Calculated properties

(101) face of alpha-cristobalite SiO2 carrying 4.9 hydroxyls per square nanometre as single silanols, C atom (bonded to 3 H and Al; one of 4 alike) of intact adsorbed [AlMe2Cl]2, coverage 0.61 per nm² | PBEsol ΔSCF on r2SCAN+rVV10 geometries (remark: its lab check passed, but had no case like this; partly dissociated, with a bond stretched by over 18%) | E_B(C 1s) (adsorbate-free surface E_vac = 0, calibrated to one experimental line) 288.91 eV
pristine monoclinic HfO2(-111), C atom (in C4H13N2Si; bonded to 3 H and N; one of 4 alike) of the adsorbed product of the step SiH(NMe2)3 → SiH(NMe2)2* + NMe2*, coverage 0.76 per nm² | r2SCAN ΔSCF on r2SCAN+rVV10 geometries (remark: its lab check passed, but had no case like this; the product may have lower forms) | E_B(C 1s) (adsorbate-free surface E_vac = 0, calibrated to one experimental line) 291.51 eV
chlorinated α-Al2O3 (0001), terminal Cl at 5.1 nm⁻², bridging OH at 5.1 nm⁻², C atom (in C4H12NSi; bonded to 3 H and C; one of 2 alike) of the adsorbed product of the step O-H* + SiH2(NEt2)2 → O-SiH2(NEt2)* + HNEt2, coverage 0.73 per nm² | HSE06 ΔSCF on r2SCAN+rVV10 geometries (remark: its lab check passed, but had no case like this; the product may have lower forms) | E_B(C 1s) (adsorbate-free surface E_vac = 0, calibrated to one experimental line) 290.62 eV